Simulation summary

a (10-10)-oriented ZrTa2C3 surface (P-3m1) (8.3 Å slab) was studied in DFT-PBEsol, where its average distance from each atom to its closest neighbor equals 2.085 Å, its height difference between the highest and lowest nuclei in the film equals 7.031 Å and its minimum interatomic distance equals 1.990 Å.
Within DFT-PBE, the (110) surface of TiHfCN (P4/mmm) (9.0 Å film) is found to have an average distance from each atom to its closest neighbor of 2.147 Å, a height difference between the highest and lowest nuclei in the film of 6.838 Å and a minimum interatomic distance of 2.005 Å.